First-principles data

r2SCAN0 predicts that pyrochlore Sn2Dy2O7 has a static dielectric constant of 17.3.

r²SCAN predicts that IrSr6Na2(111) (Fm-3m, cubic) has a work function Φ of 2.65 eV.